Calculated properties

At the r²SCAN level, Mo3N4Ti in P-3m1 shows a net magnetic moment μ of 0.0 μB per atom.